{"compound": "dehydrated a-SiO2 (strained, exposed Si sites, 1.4 free OH nm⁻²)", "system": "Si atom (bonded to 3 O and C) of intact adsorbed SiPh(OMe)3, surface coverage 0.69 nm⁻²", "method": "PBEsol ΔSCF on r2SCAN+rVV10 geometries", "remark": "not checked against measurements; one small patch, and a learned potential made the glass; the surface is metastable, as it has a lower form; at best metastable, as a reacted form is lower", "Si 2p3/2 binding energy shift with respect to Si bonded to 3 O and C in gaseous PhSi(OMe)3 [eV]": 1.39}
{"compound": "clean m-HfO2(-111)", "system": "Si atom (in CH3Cl2Si; bonded to C and 2 Cl, and to O of the surface) of reacted SiMeCl3 (split into CH3Cl2Si (on Hf and O) and Cl (on Hf)), surface coverage 0.76 nm⁻²", "method": "HSE06 ΔSCF on r2SCAN+rVV10 geometries", "remark": "not checked against measurements; other products may be lower", "core-level Si 2p3/2 binding-energy shift (relative to Si bonded to C and 3 Cl in gaseous SiMeCl3) [eV]": -0.86}